The (111) face of fluorite-type PtIn2 (7.5 Å thin film) was studied in GGA-PBE (remark: doubtful: the k-mesh, or the interpolation on it, may be too coarse), where its electronic DOS in a window of about ±0.2 eV centered on the Fermi energy equals 0.519 states/eV per atom.
The (11-20) surface of CuMnSe2 (R-3m) (7.4 Å film) was studied in GGA-PBE, where its electronic DOS in a window of about ±0.2 eV centered on the Fermi energy equals 0.338 states/eV per atom, its spin polarization around the Fermi energy equals 99.64 % and its maximum local spin moment equals 4.067 μB.
A (110)-oriented slab of cobalt aluminide (thickness of about 10 Å, with substitution of the outermost Al by Pt) was studied in GGA-PBE, where its electronic DOS in a window of about ±0.2 eV centered on the Fermi energy equals 0.987 states/eV per atom, its spin polarization around the Fermi energy equals -48.66 % and its maximum local spin moment equals 1.471 μB.
Within GGA-PBE, CoCu (P-6m2) is found to have an electronic DOS in a window of about ±0.2 eV centered on the Fermi energy of 0.980 states/eV per atom, an average Fermi velocity of 3.289 10⁵ m/s, a spin polarization around the Fermi energy of -66.01 % and a maximum local spin moment of 1.582 μB.
Within GGA-PBEsol, Cu2GaBi (P-6m2) is found to have an electronic DOS in a window of about ±0.2 eV centered on the Fermi energy of 0.325 states/eV per atom and an average Fermi velocity of 10.53 10⁵ m/s.
The (0001) surface of alpha-Zr (P63/mmc) (15.4 Å film) was studied in GGA-PBE, where its electronic DOS in a window of about ±0.2 eV centered on the Fermi energy equals 1.333 states/eV per atom.
Within GGA-PBEsol, the (100) face of titanium monoselenide (Pnma) (9.6 Å thin film) is found to have an electronic DOS in a window of about ±0.2 eV centered on the Fermi energy of 0.802 states/eV per atom.
The (001) face of B1 indium nitride (9.3 Å thin film) was studied in LDA, where its electronic DOS in a window of about ±0.2 eV centered on the Fermi energy equals 0.192 states/eV per atom.
Within revPBE, the (001) face of platinum (5.9 Å thin film) is found to have an electronic DOS in a window of about ±0.2 eV centered on the Fermi energy of 1.819 states/eV per atom.
The (001) surface of rock-salt YS (Fm-3m) (10.9 Å film) was studied in LDA, where its electronic DOS in a window of about ±0.2 eV centered on the Fermi energy equals 0.516 states/eV per atom.
Within r²SCAN, MoSi2-type Au2Al is found to have an electronic DOS in a window of about ±0.2 eV centered on the Fermi energy of 0.222 states/eV per atom and an average Fermi velocity of 12.34 10⁵ m/s.
The (11-20) face of TiNbN2 (P-6m2) (4.4 Å thin film) was studied in r²SCAN, where its electronic DOS in a window of about ±0.2 eV centered on the Fermi energy equals 0.531 states/eV per atom.
The (100) face of Ti5VN6 (C2/m) (6.3 Å thin film) was studied in LDA, where its electronic DOS in a window of about ±0.2 eV centered on the Fermi energy equals 0.440 states/eV per atom.
The (001) face of InGaBi2 (P-4m2) (9.5 Å thin film) was studied in GGA-PBEsol (remark: doubtful: the k-mesh, or the interpolation on it, may be too coarse), where its electronic DOS in a window of about ±0.2 eV centered on the Fermi energy equals 0.300 states/eV per atom.
Within LDA, a (110)-oriented slab of V2CB (slab thickness ca. 8 Å, Miller indices {100} referred to the underlying cubic lattice) is found to have an electronic DOS in a window of about ±0.2 eV centered on the Fermi energy of 0.437 states/eV per atom.
The (100) face of Cu2NI (C2) (7.0 Å thin film) was studied in PBE+D4 (remark: doubtful: the average over energy may be far from the value at the Fermi level itself, and can even change the other way), where its electronic DOS in a window of about ±0.2 eV centered on the Fermi energy equals 0.484 states/eV per atom.
Within WC, nickel monosilicide (Pmmn) is found to have an electronic DOS in a window of about ±0.2 eV centered on the Fermi energy of 0.272 states/eV per atom and an average Fermi velocity of 5.743 10⁵ m/s.
Within GGA-PBEsol, a (110)-oriented slab of BeAlB (thickness of about 9 Å, with substitution of the outermost Al by Mg) (remark: doubtful) is found to have an electronic DOS in a window of about ±0.2 eV centered on the Fermi energy of 0.282 states/eV per atom.
A (010)-oriented slab of TiMo (roughly 12 Å in thickness, a {110} face of the cubic parent, outermost titanium substituted with aluminum) was studied in GGA-PBEsol, where its electronic DOS in a window of about ±0.2 eV centered on the Fermi energy equals 1.018 states/eV per atom.
The (001) face of rutile vanadium dioxide (P4_2/mnm) (5.7 Å thin film) was studied in RPBE, where its electronic DOS in a window of about ±0.2 eV centered on the Fermi energy equals 0.493 states/eV per atom, its spin polarization around the Fermi energy equals 99.78 % and its maximum local spin moment equals 1.139 μB.
Within GGA-PBE, the (11-20) face of NiPt (P-6m2) (9.5 Å thin film) is found to have an electronic DOS in a window of about ±0.2 eV centered on the Fermi energy of 1.588 states/eV per atom, a spin polarization around the Fermi energy of -64.23 % and a maximum local spin moment of 0.868 μB.
Within vdW-DF, a (010)-oriented slab of WMo2 (slab thickness ca. 9 Å, Miller indices {110} referred to the underlying cubic lattice) is found to have an electronic DOS in a window of about ±0.2 eV centered on the Fermi energy of 0.929 states/eV per atom.
The (010) surface of MnP-type PdSi (Pnma) (6.9 Å film) was studied in GGA-PBEsol, where its electronic DOS in a window of about ±0.2 eV centered on the Fermi energy equals 0.364 states/eV per atom.
A (110)-oriented slab of niobium carbide (thickness of about 13 Å, with substitution of the outermost Nb by Ti) was studied in GGA-PBE, where its electronic DOS in a window of about ±0.2 eV centered on the Fermi energy equals 0.394 states/eV per atom.
A sheet of HgSnSe3 (P3m1) (2 layers) was studied in PBE+D3(BJ), where its electronic DOS in a window of about ±0.2 eV centered on the Fermi energy equals 0.434 states/eV per atom.
rhombohedral Sb (R-3m) was studied in GGA-PBE (remark: doubtful), where its electronic DOS in a window of about ±0.2 eV centered on the Fermi energy equals 0.087 states/eV per atom.
Within LDA (VWN), a (10-10)-oriented slab of AuCuSn2 (thickness of about 8 Å, with substitution of the outermost Sn by Sb) is found to have an electronic DOS in a window of about ±0.2 eV centered on the Fermi energy of 0.394 states/eV per atom.
CdSiCTe (R3m) was studied in GGA-PBEsol, where its electronic DOS in a window of about ±0.2 eV centered on the Fermi energy equals 0.187 states/eV per atom and its average Fermi velocity equals 3.442 10⁵ m/s.
SnGe (P63/mmc) was studied in GGA-PBE, where its electronic DOS in a window of about ±0.2 eV centered on the Fermi energy equals 0.501 states/eV per atom and its average Fermi velocity equals 11.16 10⁵ m/s.
The (111) surface of Co (Fm-3m) (8.1 Å film) was studied in GGA-PBE, where its electronic DOS in a window of about ±0.2 eV centered on the Fermi energy equals 0.812 states/eV per atom, its spin polarization around the Fermi energy equals -62.37 % and its maximum local spin moment equals 1.773 μB.
The (110) face of NiCu2 (Immm) (10.2 Å thin film) was studied in WC (remark: doubtful), where its electronic DOS in a window of about ±0.2 eV centered on the Fermi energy equals 0.676 states/eV per atom.
Within LDA, RbC8 (P6/mmm) is found to have an electronic DOS in a window of about ±0.2 eV centered on the Fermi energy of 0.230 states/eV per atom, a VRH shear modulus G of 73.45 GPa, a VRH Young's modulus of 179.5 GPa, an elastic modulus C11 of 632.2 GPa, an elastic modulus C12 of 94.83 GPa and an elastic modulus C13 of 11.48 GPa.